Calculated properties

rev-vdW-DF2 predicts that the reaction C2H5* + O* → CH3CH* + OH* on Ir(100) (remark: this method missed its lab check) has a reaction barrier referenced to the separately adsorbed reactants of 0.59 eV.
PBEsol on HSE06 geometries gives a chlorine dopant on a carbon site adjacent to a vanadium dopant on a silicon site in 4H-carborundum (P6_3mc) (4H polytype, charge -1, spin 3/2, on the hexagonal site of C and the hexagonal site of Si, about Cs symmetry, nucleus: Cl with 2 Si at 2.19 to 2.20 Å and 1 V at 2.34 Å, part of the defect, 2.34 Å from the atom with the most spin) a net spin within the atom's Voronoi cell of 0.124 electrons.
CCSD(T) with measured sublimation enthalpies gives WOCl4(g) + 2 H2(g) → W(s) + 1/2 O2(g) + 4 HCl(g) an enthalpy of reaction at 298 K of 3.10 eV.
r²SCAN gives a free-standing 0.65 nm thick (0001) film of osmium (P6_3/mmc) (3 atomic layers, with 7.7 N atoms/nm² adsorbed in an ordered layer on the top face) (remark: this method missed its lab check on elements' work functions) a WF (avg. of top and bottom faces) of 5.70 eV.